When Zr5Cu4Al (space group P4/mmm, no. 123) is calculated with r2SCAN, the occupation n_4d per Zr atom is 3.2, the Zr 4d-band center vs. EF (occupied states) is -1.95 eV, the occupation n_3d per Cu atom is 9.6, the Cu 3d-band center vs. EF (occupied states) is -3.36 eV, the occupation n_3p per Al atom is 2.3 and the Al 3p-band center vs. EF (occupied states) is -2.54 eV.

We ran r2SCAN on LiRa4Bi3O12 (space group Im-3m, no. 229) and found that its occupation n_6s per Bi atom is 1.0, its DOS-weighted average of E − E_VBM over occupied Bi 6s states is -8.45 eV, its occupation n_6p per Bi atom is 1.1, its DOS-weighted average of E − E_VBM over occupied Bi 6p states is -3.67 eV, its occupation n_2p per O atom is 5.1 and its DOS-weighted average of E − E_VBM over occupied O 2p states is -1.39 eV.

When Cs2CeNp3O12 (space group R-3m, no. 166) is calculated with r²SCAN+U, the occupation n_6d per Np atom is 1.6, the DOS-weighted average of E − E_VBM over occupied Np 6d states is -2.95 eV, the occupation n_5f per Np atom is 3.5, the DOS-weighted average of E − E_VBM over occupied Np 5f states is -1.21 eV, the occupation n_2p per O atom is 4.5 and the DOS-weighted average of E − E_VBM over occupied O 2p states is -1.85 eV.

When PbO (space group Pmn21, no. 31) is calculated with r²SCAN+rVV10, the occupation n_6s per Pb atom is 1.7, the DOS-weighted average of E − E_VBM over occupied Pb 6s states is -5.99 eV, the occupation n_6p per Pb atom is 1.2, the DOS-weighted average of E − E_VBM over occupied Pb 6p states is -2.62 eV, the occupation n_2p per O atom is 4.9 and the DOS-weighted average of E − E_VBM over occupied O 2p states is -2.28 eV.

When Zr2NiGeSi (space group C2/m, no. 12) is calculated with r2SCAN, the occupation n_4d per Zr atom is 3.1, the Zr 4d-band center vs. EF (occupied states) is -2.28 eV, the occupation n_3d per Ni atom is 8.9, the Ni 3d-band center vs. EF (occupied states) is -2.41 eV, the occupation n_4s per Ge atom is 1.4 and the Ge 4s-band center vs. EF (occupied states) is -9.48 eV.

We ran r2SCAN on RbK2NpO5 (space group Immm, no. 71) and found that its occupation n_5f per Np atom is 3.5, its DOS-weighted average of E − E_VBM over occupied Np 5f states is -1.99 eV, its occupation n_2p per O atom is 4.7 and its DOS-weighted average of E − E_VBM over occupied O 2p states is -1.96 eV.

We ran r2SCAN on ScMnCu4In2 (space group P4/mmm, no. 123) and found that its occupation n_3d per Sc atom is 2.0, its Sc 3d-band center vs. EF (occupied states) is -2.14 eV, its occupation n_3d per Mn atom is 5.6, its Mn 3d-band center vs. EF (occupied states) is -3.28 eV, its occupation n_3d per Cu atom is 9.7 and its Cu 3d-band center vs. EF (occupied states) is -3.36 eV.

We ran r²SCAN+rVV10 on GaH2P3O10·2H2O (space group P2/c, no. 13) and found that its occupation n_3p per P atom is 1.1, its DOS-weighted average of E − E_VBM over occupied P 3p states is -5.43 eV, its occupation n_2p per O atom is 5.0 and its DOS-weighted average of E − E_VBM over occupied O 2p states is -2.84 eV.

We ran r2SCAN on BaCuZnF7 (space group P21/c, no. 14) and found that its occupation n_5p per Ba atom is 6.0, its DOS-weighted average of E − E_VBM over occupied Ba 5p states is -9.09 eV, its occupation n_3d per Cu atom is 8.7, its DOS-weighted average of E − E_VBM over occupied Cu 3d states is -3.66 eV, its occupation n_3d per Zn atom is 9.9 and its DOS-weighted average of E − E_VBM over occupied Zn 3d states is -2.92 eV.

When RbCdSnBr6 (space group P-31c) is calculated with r²SCAN+rVV10, the occupation n_5p per Sn atom is 1.7, the occupation n_4p per Br atom is 5.5 and the DOS-weighted average of E − E_VBM over occupied Br 4p states is -2.70 eV.

We ran r²SCAN+U on FeTi2O5 (space group C2/c, no. 15) and found that its occupation n_3d per Fe atom is 6.1, its DOS-weighted average of E − E_VBM over occupied Fe 3d states is -3.55 eV, its occupation n_3d per Ti atom is 1.9, its DOS-weighted average of E − E_VBM over occupied Ti 3d states is -4.99 eV, its occupation n_2p per O atom is 5.0 and its DOS-weighted average of E − E_VBM over occupied O 2p states is -4.30 eV.

When TlGaP4O12 (space group C2/m, no. 12) is calculated with r2SCAN, the occupation n_4p per Ga atom is 0.8, the DOS-weighted average of E − E_VBM over occupied Ga 4p states is -5.90 eV, the occupation n_3p per P atom is 1.1, the DOS-weighted average of E − E_VBM over occupied P 3p states is -6.14 eV, the occupation n_2p per O atom is 4.9 and the DOS-weighted average of E − E_VBM over occupied O 2p states is -3.45 eV.

When NaLiCaBr4 (space group Imma, no. 74) is calculated with r²SCAN+rVV10, the occupation n_4p per Br atom is 5.7 and the DOS-weighted average of E − E_VBM over occupied Br 4p states is -1.17 eV.

We ran r2SCAN on HfTi3Nb (space group P-1, no. 2) and found that its occupation n_5d per Hf atom is 3.2, its Hf 5d-band center vs. EF (occupied states) is -1.69 eV, its occupation n_3d per Ti atom is 2.9, its Ti 3d-band center vs. EF (occupied states) is -1.30 eV, its occupation n_4d per Nb atom is 4.4 and its Nb 4d-band center vs. EF (occupied states) is -1.67 eV.

We ran r2SCAN on Sc2RhAu (space group P4/mmm, no. 123) and found that its occupation n_3d per Sc atom is 1.8, its Sc 3d-band center vs. EF (occupied states) is -2.61 eV, its occupation n_4d per Rh atom is 8.4, its Rh 4d-band center vs. EF (occupied states) is -2.95 eV, its occupation n_5d per Au atom is 9.6 and its Au 5d-band center vs. EF (occupied states) is -5.31 eV.

When PdCu6Ag (space group P4/mmm, no. 123) is calculated with r2SCAN, the occupation n_4d per Pd atom is 9.5, the Pd 4d-band center vs. EF (occupied states) is -3.10 eV, the occupation n_3d per Cu atom is 9.8, the Cu 3d-band center vs. EF (occupied states) is -2.60 eV, the occupation n_4d per Ag atom is 9.8 and the Ag 4d-band center vs. EF (occupied states) is -5.41 eV.

When BaLaO2I (space group P21/m) is calculated with r²SCAN+rVV10, the occupation n_5p per Ba atom is 5.9, the DOS-weighted average of E − E_VBM over occupied Ba 5p states is -10.33 eV, the occupation n_5d per La atom is 1.4, the DOS-weighted average of E − E_VBM over occupied La 5d states is -1.57 eV, the occupation n_4f per La atom is 0.2 and the DOS-weighted average of E − E_VBM over occupied La 4f states is -0.76 eV.

When C10H12N2O4Zn (space group P2/c) is calculated with r²SCAN+rVV10, the occupation n_2p per N atom is 4.1, the DOS-weighted average of E − E_VBM over occupied N 2p states is -4.73 eV, the occupation n_1s per H atom is 0.6, the DOS-weighted average of E − E_VBM over occupied H 1s states is -5.22 eV, the occupation n_3d per Zn atom is 9.9 and the DOS-weighted average of E − E_VBM over occupied Zn 3d states is -4.06 eV.

When Mg3Cr2Si3O12 garnet is calculated with r²SCAN+U, the occupation n_3d per Cr atom is 4.1, the DOS-weighted average of E − E_VBM over occupied Cr 3d states is -2.12 eV, the occupation n_3p per Si atom is 0.9, the DOS-weighted average of E − E_VBM over occupied Si 3p states is -5.32 eV, the occupation n_2p per O atom is 5.2 and the DOS-weighted average of E − E_VBM over occupied O 2p states is -3.71 eV.

When Nb6InSn (space group Amm2, no. 38) is calculated with r2SCAN, the occupation n_5s per Sn atom is 1.2, the Sn 5s-band center vs. EF (occupied states) is -8.47 eV, the occupation n_5p per Sn atom is 2.9 and the Sn 5p-band center vs. EF (occupied states) is -3.29 eV.

We ran r2SCAN on Ca3Ni2Ga4 (space group C2/m, no. 12) and found that its occupation n_3d per Ni atom is 8.9, its Ni 3d-band center vs. EF (occupied states) is -1.81 eV, its occupation n_4s per Ga atom is 1.4, its Ga 4s-band center vs. EF (occupied states) is -6.18 eV, its occupation n_4p per Ga atom is 2.7 and its Ga 4p-band center vs. EF (occupied states) is -2.06 eV.

We ran r2SCAN on La3PtAl3Ge2 (space group P-62m, no. 189) and found that its occupation n_3p per Al atom is 2.0, its Al 3p-band center vs. EF (occupied states) is -3.19 eV, its occupation n_4s per Ge atom is 1.3, its Ge 4s-band center vs. EF (occupied states) is -8.47 eV, its occupation n_4p per Ge atom is 2.8 and its Ge 4p-band center vs. EF (occupied states) is -2.36 eV.

When La2Pd4Ge3Sb (space group P-4m2, no. 115) is calculated with r2SCAN, the occupation n_5p per Sb atom is 3.3 and the Sb 5p-band center vs. EF (occupied states) is -3.79 eV.

When KNp(SO4)2 (space group P-1) is calculated with r²SCAN+U, the occupation n_3p per K atom is 6.0, the DOS-weighted average of E − E_VBM over occupied K 3p states is -12.60 eV, the occupation n_6d per Np atom is 1.1, the DOS-weighted average of E − E_VBM over occupied Np 6d states is -6.16 eV, the occupation n_5f per Np atom is 4.2 and the DOS-weighted average of E − E_VBM over occupied Np 5f states is -0.13 eV.